With r2SCAN+rVV10, we obtain for one platinum atom on an unsupported 1H-MoSe2 monolayer with a pair of selenium vacancies stacked directly above one another in the two faces (at the saddle point for penetration through the sheet) (remark: the spin state depends on the k-mesh; the top is a crossing of two electronic states) a Hirshfeld atomic spin moment, Pt of 0.00 μB and a M_tot of 0 μB.
Calculations on one Pt atom on free-standing monolayer 1T-ZrS2 with one S vacancy in the upper face (where it lands from below) with r2SCAN+rVV10 (remark: the spin state depends on the k-mesh) yield a Hirshfeld atomic spin moment, Pt of 0.00 μB and a M_tot of 0 μB.
Calculations on single Pt atom on suspended single-layer GaSe with one V_Se in the top face (most stable binding configuration) with r2SCAN+rVV10 yield a Hirshfeld atomic spin moment, Pt of 0.00 μB and a M_tot of 0 μB.
Calculations on one Pt atom on free-standing graphene bearing a double vacancy with 4 rim substitutions alternating between N and O (at the saddle point for penetration through the sheet) with r2SCAN+rVV10 (remark: the spin state depends on the k-mesh) yield a Hirshfeld atomic spin moment, Pt of 0.64 μB and a M_tot of 0.78 μB.
Calculations on lone platinum atom on a free-standing one-layer 1T-HfSe2 membrane with two Se vacancies, one in each face and as near each other as possible (at the saddle point for penetration through the sheet) with r2SCAN+rVV10 (remark: the spin state depends on the k-mesh) yield a Hirshfeld atomic spin moment, Pt of 0.01 μB and a M_tot of 0 μB.
With r2SCAN+rVV10, we obtain for single Pt atom on freestanding 1T-TiS2 monolayer with one S vacancy in the top S layer (at the saddle point for penetration through the sheet) (remark: the spin state depends on the k-mesh) a Hirshfeld atomic spin moment, Pt of 0.24 μB and a M_tot of 0.95 μB.